Computed values

According to r2SCAN, ordered In0.6Ga0.4P0.6Sb0.4 in R3m (+2% uniaxial deformation along [1-100]) has a lattice constant a of 4.283 Å, a lattice constant c of 52.25 Å, a density of 4.989 g/cm³, a mean distance to the nearest neighbour of 2.533 Å, a shortest distance from P to its first shell of neighbours of 2.368 Å and a longest distance from P to its first shell of neighbours of 2.596 Å. According to HSE06+D3, GaSeCl in P21/m has a volume of 27.9 Å³/atom. According to GAM, YAlGa in P-6m2 (remark: doubtful: it relaxed to a cell whose proportions differ from the given one's by over 8%) has a resistivity times mean free path, ρλ (mean over directions) of 16.39 10⁻¹⁶ Ω m², a resistivity times mean free path, ρλ (in the basal plane) of 22.77 10⁻¹⁶ Ω m², a resistivity times mean free path, ρλ (along c) of 10.50 10⁻¹⁶ Ω m², a Poisson's ratio (Hill average) of 0.141, a longitudinal speed of sound in a polycrystal of 6.221 km/s and a transverse speed of sound in a polycrystal of 4.022 km/s. At the SevenNet-0 (machine-learned potential) level, Cu2Sb-type manganese aluminum germanide (+1% uniaxial deformation along [001]) shows a lowest optical phonon at the zone centre (negative if imaginary) of 88.23 cm⁻¹. According to HSE06, NiTiP in P63/mmc has a lowest optical phonon at the zone centre (negative if imaginary) of 102.6 cm⁻¹. At the r²SCAN+SOC level, In5N2P2As in R3m shows a volume of 21.9 Å³/atom. According to SOGGA, ordered W1.5Mo1.5Al in P-4m2 has a density of states within about 0.2 eV of the Fermi level of 0.864 states/eV per atom. At the r2SCAN level, Rh4Cr in I4/m shows a lowest optical phonon at the zone centre (negative if imaginary) of 162.9 cm⁻¹.